Formula; Space group; System; Method; Calculated bandgap [eV]
ordered WGe0.5Si1.5; C2/m, No. 12; uniaxially strained by +0.5% along [100]; DFT-PBEsol; 0.0